Simulation summary

crystal & symmetry & method & result \\
\hline
Cs7O & P-6m2 & r2SCAN & 2p-projected local density of states at the Fermi level per eV per oxygen atom 0.054 \\
Pr2Co15Ga2 & R-3m & r2SCAN & 5d-projected local density of states at the Fermi level per eV per praseodymium atom 0.37; 3d-projected local density of states at the Fermi level per eV per cobalt atom 0.66; 4s-projected local density of states at the Fermi level per eV per gallium atom 0.039; 4p-projected local density of states at the Fermi level per eV per gallium atom 0.27 \\
Sr4ZnGa2 & I4/mmm & r2SCAN & 4d-projected local density of states at the Fermi level per eV per strontium atom 0.41; 3d-projected local density of states at the Fermi level per eV per zinc atom 0.005; 4s-projected local density of states at the Fermi level per eV per gallium atom 0.019; 4p-projected local density of states at the Fermi level per eV per gallium atom 0.93 \\
orthorhombic LaPd$_{6}$Au$_{6}$ & #71 & r2SCAN & 5d-projected local density of states at the Fermi level per eV per lanthanum atom 0.29; 4f-projected local density of states at the Fermi level per eV per lanthanum atom 0.057; 4d-projected local density of states at the Fermi level per eV per palladium atom 0.52; 5d-projected local density of states at the Fermi level per eV per gold atom 0.098 \\
tetragonal La$_{2}$YAg & #99 & r2SCAN & 5d-projected local density of states at the Fermi level per eV per lanthanum atom 0.87; 4f-projected local density of states at the Fermi level per eV per lanthanum atom 0.097; 4d-projected local density of states at the Fermi level per eV per yttrium atom 0.79; 4d-projected local density of states at the Fermi level per eV per silver atom 0.049 \\
Sr4Au & Pm-3m & r2SCAN & 4d-projected local density of states at the Fermi level per eV per strontium atom 0.64; 5d-projected local density of states at the Fermi level per eV per gold atom 0.028 \\
Hf3NiAu2Zn3 & P-62m & r2SCAN & 5d-projected local density of states at the Fermi level per eV per hafnium atom 1.10; 3d-projected local density of states at the Fermi level per eV per nickel atom 0.41; 5d-projected local density of states at the Fermi level per eV per gold atom 0.093; 3d-projected local density of states at the Fermi level per eV per zinc atom 0.014 \\
orthorhombic ThP$_{7}$ & #19 & r2SCAN & 6d-projected local density of states at the Fermi level per eV per thorium atom 0.076; 5f-projected local density of states at the Fermi level per eV per thorium atom 0.10; 3p-projected local density of states at the Fermi level per eV per phosphorus atom 0.084 \\